First-principles data

Formula  Space group  Theory  Formation enthalpy [eV/atom]
K2ZrGe2O7  C2/c  r²SCAN  -2.43
MgRhIr2  Imma  r²SCAN  -0.23
TiTaNi3  C2/m  r²SCAN  -0.32
K2MgPuS4  P2/m  r²SCAN  -1.70
ThTa2O7  C2/m  r²SCAN  -3.44
SrF3  P21/m  r²SCAN  -3.14
RbThSe2F  P21/m  r²SCAN+rVV10  -2.50
Cu2GaS3  Cc  r²SCAN  -0.58